At the rev-vdW-DF2 level, Pt3PdK4Rb2Cs2Te8 (P1) (remark: doubtful: it includes the strain energy of another functional's geometry) shows an E_mix (ref. CsRbK2Pt2Te4 and CsRbK2Pd2Te4, both C2) of 0.624 meV atom⁻¹.